Simulation summary

Calculations on Na vacancy in NaZnPO4 (P21/c) with r²SCAN with HSE06 band edges (remark: further charges may be stable) yield a zero phonon line (electron capture at charge 0) of 4.08 eV, a relaxation energy (electron capture at charge 0) of 1.45 eV, a mean phonon energy (electron capture at charge 0) of 75 meV, a lower bound on the Huang Rhys factor (electron capture at charge 0) of 19.4, a classical barrier to nonradiative capture (electron capture at charge 0) of 1.20 eV and an emission peak if radiative (electron capture at charge 0) of 2.64 eV. With r²SCAN+rVV10, we obtain for the (0 0 1) alpha-HIO₃ surface (O-terminated, with I beneath) a surface energy of 0.5 J/m².